At the HSE06 on r²SCAN+rVV10 geometries level, hexagonal wurtzite Zn0.67Mg0.33O having Na on 8.33% of its cation sites and compensating vacancies on 4.17% of its O sites (zero stress, one Zn28Mg16Na4O46 SQS supercell, coherent switching path through the planar layered-hexagonal structure) shows a theoretical electronic band gap (at the transition state) of 2.68 eV. According to PBEsol on HSE06 geometries, a cobalt dopant on a hafnium site in hafnium(IV) silicate (HfSiO4) [No. 141] (charge +1, spin 3, about C1 symmetry, nucleus: Si with 4 O at 1.59 to 1.67 Å, 3.34 Å from the atom with the most spin) (remark: a lower, rearranged state exists; the ground state is unsure; the isotropic part lacks core polarization) has a Fermi-contact hyperfine coupling a for silicon-29 of 3.70 MHz and an A_dip(²⁹Si) (A∥ = A_iso + 2A_dip) of -0.26 MHz.